formula & system & method & remark & ¹⁷O quadrupole coupling constant (C_Q) [MHz] & asymmetry parameter η of the electric field gradient tensor \\
\hline
low-density non-crystalline InGaZnO$_4$ (mass density 5.24 g/cm³) & O atom (bonded to 1 Ga and 3 Zn; 3.03 Å from the defect) at an O vacancy (charge 0; the missing O was bonded to 1 In, 1 Ga and 1 Zn; nearest metals Ga at 1.5 Å, Zn at 1.7 Å, In at 2.3 Å, Zn at 3.0 Å and Zn at 3.2 Å) & r2SCAN meta-GGA & such values missed their lab check; a learned potential made the glass; the structure isn't a minimum in HSE06 & 2.91 & 0.54 \\